Calculated properties

LaYN2 (No. 166) was studied in DD-r²SCANH with spin-orbit coupling, where its calculated band gap equals 1.04 eV.
Within r²SCAN+U, Ba2LuWO6 (No. 139) is found to have a density of 8.31 g/cm3.